DFT results

| Crystal | Space group | Case | Method | Remark | Surface energy per unit area [J/m²] |
|---|---|---|---|---|---|
| rhenium triboride (ReB₃) | P6₃/mmc | (101̄1) surface | r2SCAN meta-GGA | - | 1.5 |
| AsHfLiO₅(001) slab | Pnma | - | r2SCAN meta-GGA | - | 0.8 |
| AlCaMgNaS₄(010) slab | Pc | - | r2SCAN meta-GGA | - | 0.4 |
| CN₅Ti₆(131) slab | C2/m | - | r2SCAN meta-GGA | - | 1.6 |
| BaF₄La₂S₂(112) slab | I4/mmm | - | r2SCAN meta-GGA | - | 0.6 |
| Cs2SnGe | P-42c | (210) surface | r2SCAN meta-GGA | perhaps lowered by a distortion | 0.2 |
| Fe5CoB2 | Amm2 | (111) surface | r2SCAN meta-GGA | - | 2.5 |
| GeN₂Si₂(110) slab | Cmc2₁ | - | r2SCAN meta-GGA | - | 1.9 |
| HgCd3Se4 | Pmn21 | (010) surface | r²SCAN+rVV10 | - | 0.3 |
| LaNdRhIrO6 | P21 | (130) surface | r2SCAN meta-GGA | may be polar | 1.7 |
| K₃OSr(010) slab | Cmcm | - | r2SCAN meta-GGA | - | 0.1 |
| Pt4ZnSi3 | Pmn21 | (110) surface | DFT (PBEsol) | - | 1.7 |
| Mg2SbN3 | Imm2 | (100) surface | r2SCAN meta-GGA | - | 1.5 |
| Cu₃Mg₂Sr₂Zn₁₂(101̄4) slab | R3̄m | - | r2SCAN meta-GGA | - | 1.0 |
| AlO₃Tl(120) slab | Pnma | - | r2SCAN meta-GGA | - | 1.2 |
| AlAsSi₂(011̄8) slab | R3m | - | r2SCAN meta-GGA | may be polar | 1.1 |